initially adsorbate-free hexagonal La2O3(0001) bearing 7.5 adsorbed HF per nm² (simulation cell with a 1.20 nm² cross-section parallel to the surface) was studied in HSE06//r2SCAN+rVV10 (remark: a rebuilt layer, which a real surface needn't reach), where its shift of the vacuum level from the unmodified surface (against the potential deep in the slab) equals -2.20 eV.
a restructured, hydroxylated tetragonal-phase SrTiO3(001) slab, SrO-terminated, with OH bridging pairs of Sr and lattice OH, with 1.7 HCl per square nanometre adsorbed (simulation cell with a 1.21 nm² cross-section parallel to the surface) was studied in RPBE//r2SCAN+rVV10 (remark: a rebuilt layer, which a real surface needn't reach), where its shift of the vacuum level from the unmodified surface (against the potential deep in the slab) equals 0.96 eV.
Within rev-vdW-DF2//r2SCAN+rVV10, initially bare GaN(10-10), after adsorbing 2.0 H per nm² (0.99 nm² cell) is found to have a shift of the vacuum level from the unmodified surface (against the potential deep in the slab) of -0.07 eV.
Within HSE06//r2SCAN+rVV10, Ge(100)-(2×1):H (one H on each dimer atom) after adsorbing 0.8 HF per nm² (simulation cell with a 1.28 nm² cross-section parallel to the surface) (remark: a rebuilt layer, which a real surface needn't reach; r2SCAN+rVV10 missed its lab check on level shifts) is found to have a shift of the vacuum level from the unmodified surface (against the potential deep in the slab) of 0.31 eV.
4H-SiC(0001), with one H on each top Si atom, after replacing 6.1 H per nm² by Br (0.98 nm² cell) was studied in RPBE//r2SCAN+rVV10 (remark: on the hexagonally stacked one of this polytype's two terraces; r2SCAN+rVV10 missed its lab check on level shifts), where its shift of the vacuum level from the unmodified surface (against the potential deep in the slab) equals 0.39 eV.
Within r2SCAN+rVV10, initially bare diamond(100), with symmetric dimers (2×1), after adsorbing 11.9 HF per nm² (simulation cell with a 1.01 nm² cross-section parallel to the surface) (remark: r2SCAN+rVV10's magnetism here may be an artefact; this method missed its lab check on level shifts) is found to have a shift of the vacuum level from the unmodified surface (against the potential deep in the slab) of 0.22 eV.
HF-exposed α-quartz SiO2(0001), 9.7 F nm⁻², with 5.6 HF nm⁻² adsorbed (simulation cell with a 1.44 nm² cross-section parallel to the surface) was studied in r2SCAN+rVV10 (remark: a rebuilt layer, which a real surface needn't reach), where its shift of the vacuum level from the unmodified surface (against the potential deep in the slab) equals 0.29 eV.
initially clean anatase TiO2(001) after substitution of 10.9 O atoms per nm², each by 2 F (simulation cell with a 1.28 nm² cross-section parallel to the surface) was studied in RPBE//r2SCAN+rVV10 (remark: a rebuilt layer, which a real surface needn't reach; the starting surface has a lower form), where its shift of the vacuum level from the unmodified surface (against the potential deep in the slab) equals 2.15 eV.